{"compound": "amorphous B2O3/ZrO2-doped SiO2 (14.3 mol% B2O3 and 5.7 mol% ZrO2)", "method": "r2SCAN+rVV10", "remark": "a learned potential made the glass; this method failed its lab check; its conductivities tend to be low", "κ_AF at 600 K [W m⁻¹ K⁻¹]": 0.951}
{"compound": "amorphous Te63Si29Ga8", "method": "r2SCAN+rVV10", "remark": "a learned potential made the glass; this method failed its lab check; its conductivities tend to be low", "κ_AF at 100 K [W m⁻¹ K⁻¹]": 0.109, "κ_AF at 150 K [W m⁻¹ K⁻¹]": 0.115, "κ_AF at 200 K [W m⁻¹ K⁻¹]": 0.118, "κ_AF at 250 K [W m⁻¹ K⁻¹]": 0.119, "κ_AF at 400 K [W m⁻¹ K⁻¹]": 0.121, "κ_AF at 500 K [W m⁻¹ K⁻¹]": 0.122}
{"compound": "amorphous ZnO-WO3-Ga2O3 (18.3 mol% WO3 and 7.5 mol% Ga2O3, balance ZnO)", "method": "r2SCAN+rVV10", "remark": "a learned potential made the glass; this method failed its lab check; its conductivities tend to be low", "κ_AF at 100 K [W m⁻¹ K⁻¹]": 0.392, "κ_AF at 150 K [W m⁻¹ K⁻¹]": 0.496, "κ_AF at 200 K [W m⁻¹ K⁻¹]": 0.563, "κ_AF at 250 K [W m⁻¹ K⁻¹]": 0.609, "κ_AF at 400 K [W m⁻¹ K⁻¹]": 0.680, "κ_AF at 500 K [W m⁻¹ K⁻¹]": 0.703}
{"compound": "amorphous Te47S21Sb17Ge15", "method": "r2SCAN+rVV10", "remark": "a learned potential made the glass; this method failed its lab check; its conductivities tend to be low", "κ_AF at 600 K [W m⁻¹ K⁻¹]": 0.134}
{"compound": "amorphous Si0.92H0.08 (2.414 g/cm3)", "method": "r2SCAN+rVV10", "remark": "a learned potential made the glass; this method failed its lab check; its conductivities tend to be low", "κ_AF at 600 K [W m⁻¹ K⁻¹]": 0.800}
{"compound": "amorphous Se63S32Ge5", "method": "r2SCAN+rVV10", "remark": "a learned potential made the glass; this method failed its lab check; its conductivities tend to be low", "κ_AF at 100 K [W m⁻¹ K⁻¹]": 0.114, "κ_AF at 150 K [W m⁻¹ K⁻¹]": 0.119, "κ_AF at 200 K [W m⁻¹ K⁻¹]": 0.121, "κ_AF at 250 K [W m⁻¹ K⁻¹]": 0.122, "κ_AF at 400 K [W m⁻¹ K⁻¹]": 0.123, "κ_AF at 500 K [W m⁻¹ K⁻¹]": 0.123}
{"compound": "amorphous Al67Hf17La16 oxynitride with 42% N", "method": "r2SCAN+rVV10", "remark": "a learned potential made the glass; this method failed its lab check; its conductivities tend to be low", "κ_AF at 100 K [W m⁻¹ K⁻¹]": 0.346, "κ_AF at 150 K [W m⁻¹ K⁻¹]": 0.523, "κ_AF at 200 K [W m⁻¹ K⁻¹]": 0.662, "κ_AF at 250 K [W m⁻¹ K⁻¹]": 0.767, "κ_AF at 400 K [W m⁻¹ K⁻¹]": 0.944, "κ_AF at 500 K [W m⁻¹ K⁻¹]": 1.00}
{"compound": "amorphous Ga2O3-ZnO-SnO2 (46 mol% Ga2O3 and 7.3 mol% SnO2, balance ZnO)", "method": "r2SCAN+rVV10", "remark": "a learned potential made the glass; this method failed its lab check; its conductivities tend to be low", "κ_AF at 100 K [W m⁻¹ K⁻¹]": 0.459, "κ_AF at 150 K [W m⁻¹ K⁻¹]": 0.602, "κ_AF at 200 K [W m⁻¹ K⁻¹]": 0.696, "κ_AF at 250 K [W m⁻¹ K⁻¹]": 0.761, "κ_AF at 400 K [W m⁻¹ K⁻¹]": 0.863, "κ_AF at 500 K [W m⁻¹ K⁻¹]": 0.894}